Simulation summary

## Zr4HfN (space group P63/mmc), (20-23) surface
r²SCAN results
specific surface energy: 1.90 J/m^2

## Rb4MgCl6 (space group R-3c), (10-11) surface
r2SCAN+rVV10 results
specific surface energy: 0.32 J/m^2

## Au3(BN4O12)(NO2)4(NO3)12 (space group P-1), (11-1) surface
r2SCAN+rVV10 results
remark: perhaps lowered by a distortion
specific surface energy: 0.17 J/m^2

## PbLi3 (space group Fm-3m), (111) surface
r²SCAN results
specific surface energy: 0.59 J/m^2

## Au2Ca5 (space group C2/c), (11-1) surface
r²SCAN results
specific surface energy: 0.62 J/m^2

## TaAgCs2S4 (space group Fddd), (013) surface
r²SCAN results
specific surface energy: 0.18 J/m^2

## WMgO4 (space group Cmmm), (010) surface
r²SCAN results
specific surface energy: 0.33 J/m^2

## Pd4La3 (space group R-3), (10-10) surface
r2SCAN+rVV10 results
specific surface energy: 1.15 J/m^2

## Ni2CaGe2 (space group I4/mmm), (105) surface, non-spin-polarized
r²SCAN results
specific surface energy: 1.16 J/m^2

## TcZr2 (space group Cmcm), (021) surface
r²SCAN results
specific surface energy: 1.91 J/m^2

## Hf7Sn8SiO32 (space group Fmmm), (011) surface
r²SCAN results
specific surface energy: 1.39 J/m^2

## PdCoV6 (space group Pm-3), (111) surface
r²SCAN results
specific surface energy: 2.76 J/m^2

## Co3Si2 (space group P-3m1), (10-12) surface, no spin
r²SCAN results
specific surface energy: 2.35 J/m^2

## Ta2N (space group P-31m), (11-21) surface
r2SCAN+rVV10 results
specific surface energy: 2.77 J/m^2

## Ti3HfN (space group C2/m), (010) surface
r²SCAN results
specific surface energy: 1.85 J/m^2

## InPS4 (space group I-4), (100) surface
r2SCAN+rVV10 results
specific surface energy: 0.45 J/m^2